low quartz (SiO2), Zr_Si–Zr_Si pair, energetically preferred configuration in each charge state by HSE06 (remark: the pair may not be bound; the supercell may bias an open shell's anisotropy; depends on the cell's size; not checked against measurements) → transition level above the valence band top at a hydrostatic volume change of -1.5% (+1/0) 0.666 eV, transition level above the valence band top at a hydrostatic volume change of +1.5% (+1/0) 0.522 eV, transition level above the valence band top at -2% biaxial strain in the (001) plane (+1/0) 0.768 eV, transition level above the valence band top at +2% biaxial strain in the (001) plane (+1/0) 0.400 eV, transition level above the valence band top at -1% strain under uniaxial stress along [100] in the most favourable orientation (+1/0) 0.646 eV, transition level above the valence band top at +1% strain under uniaxial stress along [100] in the most favourable orientation (+1/0) 0.529 eV
MgO in Fm-3m, Ga on Mg's site next to Sc on Mg's site, in its lowest form at each charge by HSE06 (remark: the pair may not be bound; not checked against measurements) → transition level above the valence band top at a hydrostatic volume change of -1.5% (+2/0) 5.227 eV, transition level above the valence band top at a hydrostatic volume change of +1.5% (+2/0) 5.075 eV, transition level above the valence band top at -2% biaxial strain in the (001) plane in the most favourable orientation (+2/0) 5.246 eV, transition level above the valence band top at +2% biaxial strain in the (001) plane in the most favourable orientation (+2/0) 4.992 eV, transition level above the valence band top at -1% strain under uniaxial stress along [110] in the most favourable orientation (+2/0) 5.127 eV, transition level above the valence band top at +1% strain under uniaxial stress along [110] in the most favourable orientation (+2/0) 5.053 eV
monoclinic ZrO2, Mo_Zr center, energetically preferred configuration in each charge state by HSE06 (remark: the supercell may bias an open shell's anisotropy; not checked against measurements) → transition level above the valence band top at a hydrostatic volume change of -1.5% (+1/0) 2.718 eV, transition level above the valence band top at a hydrostatic volume change of +1.5% (+1/0) 2.675 eV, transition level above the valence band top at -2% biaxial strain in the (001) plane (+1/0) 2.901 eV, transition level above the valence band top at +2% biaxial strain in the (001) plane (+1/0) 2.556 eV, transition level above the valence band top at -1% strain under uniaxial stress along [100] (+1/0) 2.740 eV, transition level above the valence band top at +1% strain under uniaxial stress along [100] (+1/0) 2.636 eV
beta-Ga2O3 in C2/m, Be on Ga's site next to Hf on Ga's site, in its lowest form at each charge by HSE06 (remark: the supercell may bias an open shell's anisotropy; its two charges lie on unlike sites or axes; not checked against measurements) → transition level above the valence band top at a hydrostatic volume change of -1.5% (+1/0) 0.702 eV, transition level above the valence band top at a hydrostatic volume change of +1.5% (+1/0) 0.785 eV, transition level above the valence band top at -2% biaxial strain in the (001) plane (+1/0) 0.745 eV, transition level above the valence band top at +2% biaxial strain in the (001) plane (+1/0) 0.655 eV, transition level above the valence band top at -1% strain under uniaxial stress along [100] (+1/0) 0.753 eV, transition level above the valence band top at +1% strain under uniaxial stress along [100] (+1/0) 0.733 eV
wurtzite GaN in P63mc, F on N's site next to Sn on Ga's site, in its lowest form at each charge by HSE06 (remark: the pair may not be bound; its two charges lie on unlike sites or axes; not checked against measurements) → transition level above the valence band top at a hydrostatic volume change of -1.5% (+3/+1) 1.233 eV, transition level above the valence band top at a hydrostatic volume change of +1.5% (+3/+1) 1.300 eV, transition level above the valence band top at -2% biaxial strain in the (001) plane (+3/+1) 1.062 eV, transition level above the valence band top at +2% biaxial strain in the (001) plane (+3/+1) 1.290 eV, transition level above the valence band top at -1% strain under uniaxial stress along [100] in the most favourable orientation (+3/+1) 1.189 eV, transition level above the valence band top at +1% strain under uniaxial stress along [100] in the most favourable orientation (+3/+1) 1.254 eV
AlN, B_Al–Ca_Al pair, energetically preferred configuration in each charge state by HSE06 (remark: not checked against measurements) → transition level above the valence band top at a hydrostatic volume change of -1.5% (+1/0) 0.488 eV, transition level above the valence band top at a hydrostatic volume change of +1.5% (+1/0) 0.486 eV, transition level above the valence band top at -2% biaxial strain in the (001) plane (+1/0) 0.689 eV, transition level above the valence band top at +2% biaxial strain in the (001) plane (+1/0) 0.282 eV, transition level above the valence band top at -1% strain under uniaxial stress along [100] in the most favourable orientation (+1/0) 0.529 eV, transition level above the valence band top at +1% strain under uniaxial stress along [100] in the most favourable orientation (+1/0) 0.449 eV
cubic CaF2, O_F–F_i pair, energetically preferred configuration in each charge state by HSE06 (remark: the spin is unsure; the supercell may bias an open shell's anisotropy; not checked against measurements) → transition level above the valence band top at a hydrostatic volume change of -1.5% (0/-1) 3.883 eV, transition level above the valence band top at a hydrostatic volume change of +1.5% (0/-1) 3.856 eV, transition level above the valence band top at -2% biaxial strain in the (001) plane in the most favourable orientation (0/-1) 3.822 eV, transition level above the valence band top at +2% biaxial strain in the (001) plane in the most favourable orientation (0/-1) 3.721 eV, transition level above the valence band top at -1% strain under uniaxial stress along [110] in the most favourable orientation (0/-1) 3.871 eV, transition level above the valence band top at +1% strain under uniaxial stress along [110] in the most favourable orientation (0/-1) 3.858 eV